First-principles data

Q: What does r2SCAN+rVV10 give for a free-standing (111) film of 10 cation layers cut from polar orthorhombic (Pca21) ZrO2 (polar axis c, bare) (remark: not checked against measurements)?
A: The bulk energy of the parent phase with respect to monoclinic P21/c bulk is 34.8 meV per cation and the E_vac(P+ face) − E_vac(P− face) is -3.30 eV.

Q: What does LDA on r2SCAN+rVV10 geometries give for a free-standing (112) slab of tetragonal (P42/nmc) HfO2 with 3 cation layers (indexed on a 3.6 × 3.6 × 5.2 Å cell, bare, held to its symmetry) (remark: not checked against measurements)?
A: The bulk energy of the parent phase with respect to monoclinic P21/c bulk is 114.6 meV per cation.

Task: estimate the r2SCAN on r2SCAN+rVV10 geometries result for a freestanding Hf0.5Zr0.5O2 membrane with (001) faces and 4 cation layers, derived from the polar oIII polymorph (Pca2_1) (polar axis c, Hf and Zr in alternate planes, in-plane lattice relaxed, with areas as cut, bare, faces named by its polarization as cut) (remark: not checked against measurements).
Answer: bulk energy of the parent phase with respect to monoclinic P21/c bulk 55.3 meV per cation